First-principles data

We ran PBEsol on CN4Ta2W3 [P3m1, trigonal] and found that its elastic stiffness coefficient c33 is 813.2 GPa, its elastic stiffness coefficient c44 is 177.4 GPa, its polycrystalline Poisson's ratio ν (Hill average) is 0.265, its polycrystalline longitudinal sound velocity is 6.547 km/s, its isotropic aggregate V_S is 3.700 km/s and its Debye temperature from elastic constants is 562.7 K.

When Al5TaTi2 [I4/mmm, tetragonal] is calculated with r2SCAN, the elastic stiffness coefficient c33 is 218.9 GPa, the elastic stiffness coefficient c44 is 114.5 GPa, the polycrystalline Poisson's ratio ν (Hill average) is 0.235, the polycrystalline longitudinal sound velocity is 6.712 km/s, the isotropic aggregate V_S is 3.952 km/s and the Debye temperature from elastic constants is 519.5 K.

When Au2BiCuSe4 [I-42m, tetragonal] is calculated with PBEsol, the elastic stiffness coefficient c33 is 69.73 GPa, the elastic stiffness coefficient c44 is 15.47 GPa, the highest phonon frequency at q = 0 for the cell used in the calculation is 203.2 1/cm, the polycrystalline Poisson's ratio ν (Hill average) is 0.429, the polycrystalline longitudinal sound velocity is 3.159 km/s and the isotropic aggregate V_S is 1.112 km/s.

When CoIn2 [I4/mcm, tetragonal] is calculated with PBEsol, the elastic stiffness coefficient c33 is 76.83 GPa, the elastic stiffness coefficient c44 is 43.08 GPa, the polycrystalline Poisson's ratio ν (Hill average) is 0.166, the polycrystalline longitudinal sound velocity is 3.631 km/s, the isotropic aggregate V_S is 2.299 km/s and the Debye temperature from elastic constants is 286.0 K.

When RbInC2O6 [R-3] is calculated with PBEsol, the elastic stiffness coefficient c33 is 54.17 GPa, the elastic stiffness coefficient c44 is 16.20 GPa, the polycrystalline Poisson's ratio ν (Hill average) is 0.312, the polycrystalline longitudinal sound velocity is 4.593 km/s, the isotropic aggregate V_S is 2.401 km/s and the Debye temperature from elastic constants is 331.4 K.

We ran PBEsol on AcNaPb2Se4 [I4/mmm, tetragonal] and found that its elastic stiffness coefficient c33 is 98.07 GPa, its elastic stiffness coefficient c44 is 13.00 GPa, its highest phonon frequency at q = 0 for the cell used in the calculation is 151.5 1/cm, its polycrystalline Poisson's ratio ν (Hill average) is 0.284, its polycrystalline longitudinal sound velocity is 3.384 km/s and its isotropic aggregate V_S is 1.859 km/s.

When AgCl6Na2Sc [R-3, rhombohedral] is calculated with BEEF-vdW, the elastic stiffness coefficient c33 is 47.98 GPa, the elastic stiffness coefficient c44 is 8.81 GPa, the highest phonon frequency at q = 0 for the cell used in the calculation is 269.2 1/cm, the polycrystalline Poisson's ratio ν (Hill average) is 0.356, the polycrystalline longitudinal sound velocity is 3.751 km/s and the isotropic aggregate V_S is 1.775 km/s.

When Mg2SiSe4 [I-42m] is calculated with PBEsol, the elastic stiffness coefficient c33 is 31.42 GPa, the elastic stiffness coefficient c44 is 18.15 GPa, the polycrystalline Poisson's ratio ν (Hill average) is 0.328, the polycrystalline longitudinal sound velocity is 3.544 km/s, the isotropic aggregate V_S is 1.794 km/s and the Debye temperature from elastic constants is 200.9 K.